Calculated properties

With r2SCAN+rVV10, we obtain for MgZr2Br6 (space group P-3m1) a mass fraction released as Br in the first step of 23.3 %.
Calculations on Hf₂PoBr₆ (space group C2/m, #12) with r2SCAN+rVV10 yield a mass fraction released as Br in the first step of 34.4 %.
Calculations on Ga₂ZrBr₆ (space group P2₁/c, #14) with r2SCAN+rVV10 yield a mass fraction released as Br in the first step of 22.5 %.
Calculations on Zr2TeBr6 (space group C2/m) with r2SCAN+rVV10 yield a mass fraction released as Br in the first step of 15.2 %.